First-principles data

## the reaction NCCN* → 2 CN* on Ir(211)
optB88-vdW//rev-vdW-DF2 results
remark: the same calculation in rev-vdW-DF2 missed its lab check
activation barrier from the adsorbed reactant: 0.52 eV